First-principles data

α-cristobalite SiO2(101) with 4.9 OCH3 per nm², Si atom (in C3H9Si; bonded to 3 C, and to O of the surface) of reacted SiMe3(NMe2) (split into C3H9Si (on O) and C3H9N (with CH3 from the slab, with no bond to the surface)), coverage 0.61 per nm² by PBEsol ΔSCF on r²SCAN+rVV10 geometries (remark: not checked against measurements; other products may be lower) → ΔBE(Si 2p3/2) vs. Si bonded to N and 3 C in Me3SiNMe2(g) -0.36 eV
bare (111)-oriented palladium surface, Si atom (in SiH; bonded to H, and to 3 Pd of the surface; one of 2 alike) of reacted Si2H6 (split into 2 × SiH (on Pd) and 4 × H (on Pd)), adsorbate coverage of 0.95 per nm² by r²SCAN ΔSCF on r²SCAN+rVV10 geometries (remark: not checked against measurements; other products may be lower) → vacuum-referenced Si 2p3/2 binding-energy shift (work function of the adsorbate-free surface added) vs. gas-phase Si2H6 (Si bonded to 3 H and Si) -1.76 eV, ΔBE_initial(Si 2p3/2) vs Si bonded to 3 H and Si in gas-phase Si2H6 (adsorbate-free surface WF added) 1.80 eV, Si 2p3/2 binding-energy shift due to final-state screening (relative to Si with bonds to 3 H and Si in Si2H6 vapour, after adding the adsorbate-free surface's work function) -3.56 eV
hydroxylated wurtzite ZnO(0001), with 5.6 bridging OH per nm², Si atom (bonded to 4 F, and to O of the surface) of intact adsorbed SiF4, coverage 0.92 per nm² by r²SCAN ΔSCF on r²SCAN+rVV10 geometries (remark: not checked against measurements; the slab has an unscreened polarization field; a bond of the surface opens) → Si 2p3/2 binding energy shift relative to Si bonded to 4 F in gas-phase SiF4 -4.61 eV, ΔBE_initial(Si 2p3/2) vs. Si bonded to 4 F in SiF4(g) -2.56 eV, Si 2p3/2 BE shift due to final-state effects, referenced to Si with 4 bonded F neighbors in SiF4 vapor -2.05 eV
bare (110)-oriented tantalum surface, Si atom (in ClSi; bonded to Cl, and to 4 Ta of the surface) of reacted SiHCl3 (split into ClSi (on Ta), H (on Ta) and 2 × Cl (on Ta)), adsorbate coverage of 0.81 per nm² by RPBE ΔSCF on r²SCAN+rVV10 geometries (remark: not checked against measurements; other products may be lower) → Si 2p3/2 CLS after adding the surface's pre-adsorption work function (ref. Si bonded to H and 3 Cl in SiHCl3 gas) -5.68 eV
fluorinated m-HfO2(-111) at a coverage of 18.3 F atoms nm⁻², Si atom (bonded to H and 3 C) of intact adsorbed SiHMe3, adsorbate coverage of 0.76 per nm² by r²SCAN ΔSCF on r²SCAN+rVV10 geometries (remark: not checked against measurements; the surface is metastable, as it has a lower form; a bond of the surface opens) → core-level Si 2p3/2 binding-energy shift (relative to Si bonded to H and 3 C in gaseous SiHMe3) 0.43 eV, initial-state part of the Si 2p3/2 shift (relative to Si bonded to H and 3 C in gaseous SiHMe3) 1.58 eV, final-state (screening) part of the Si 2p3/2 shift (relative to Si bonded to H and 3 C in gaseous SiHMe3) -1.15 eV
gaseous trisilylamine (SiH3(NSi2H6)), Si atom (bonded to 3 H and N; one of 3 alike), isolated molecular species by CCSD(T) with a fixed core hole on r²SCAN+rVV10 geometries → Si 2p3/2 binding energy shift relative to Si bonded to 4 H in gas-phase SiH4 0.05 eV
hydroxylated α-Al2O3(0001) surface with 15.3 bridging OH groups per nm², Si atom (in C4H10O2Si; bonded to 2 O, and to 2 O of the surface) of the adsorbed product of the step O-H* + O-Si(OEt)3* → (O)2Si(OEt)2* + EtOH (earlier: Si(OEt)4 binds at O-H and loses OEt as EtOH), adsorbate coverage of 0.73 per nm² by PBEsol ΔSCF on r²SCAN+rVV10 geometries (remark: not checked against measurements; the product may have lower forms) → core-level Si 2p3/2 binding-energy shift (relative to Si bonded to 4 O in gaseous Si(OEt)4) -1.11 eV
bare InP(110) surface, Si atom (in Cl3Si; bonded to 3 Cl, and to P of the surface) of the adsorbed product of the step Si2Cl6 → SiCl3* + SiCl3* (SiCl3 = trichlorosilyl), adsorbate coverage of 0.68 per nm² by HSE06 ΔSCF on r²SCAN+rVV10 geometries (remark: not checked against measurements; the product may have lower forms) → Si 2p3/2 BE shift (reference: Si attached to Si and 3 Cl in Si2Cl6 vapor) -1.29 eV